DFT results

[DFT (LDA)] Ba4SbTe2F (space group I4/mmm) (remark: doubtful: it includes the strain energy of another functional's geometry): ΔHf = -1.8 eV/atom